Calculated properties

According to r²SCAN, the (010) surface of LiSr₂Fe₂N₃ (lithium strontium iron nitride) (C2/c) (terminated by 2 Sr over N, from the bulk band edges) has an ionization potential of 1.8 eV.